{"formula": "CoBa2SeO6", "sg": "#225", "xc": "PET-OMat-S (machine-learned potential)", "remark": "without LO-TO splitting", "highest zone-center phonon frequency [cm⁻¹]": 601}
{"formula": "CuYSTe", "sg": "#14", "case": "+1.5% shear, axes [010] and [100]", "xc": "DFT-PBEsol", "mean electron effective mass [electron masses]": 0.32}
{"formula": "KPH", "sg": "#1", "case": "ε_[100] = +3%, uniaxial", "xc": "DFT-PBEsol", "lattice constant a [Å]": 5.032, "lattice constant b [Å]": 5.816, "lattice constant c [Å]": 5.926, "density [g/cm³]": 1.607, "mean distance to the nearest neighbour [Å]": 1.858, "shortest distance from K to its first shell of neighbours [Å]": 2.620}
{"formula": "CoPd2K2S4", "sg": "#69", "case": "(100)-layered antiferromagnetic order", "xc": "DFT-r2SCAN", "largest spin moment on one atom [μB]": 1.090}